Compound & Case & Functional & Remark & NQCC C_Q for ¹⁷O [MHz] \\
\hline
reduced-density amorphous InGaZnO₄ (ρ = 4.75 g cm⁻³) & O atom (bonded to 2 In and 1 Ga at 1.81 to 2.22 Å), quenched structure 8, no defects & r2SCAN with semicore states & such values missed their lab check; a learned potential made the glass; the sign means little, as η is near 1 & -5.34 \\